[r2SCAN+rVV10] BiAsS3 [Pnma], (001) surface, ending in S over Bi: surface formation energy = 0.30 J m⁻²
[DFT (r2SCAN)] tin(IV) fluoride [I4₁/amd], (100) facet, top layer F, then SnF₂: surface formation energy = 0.28 J m⁻²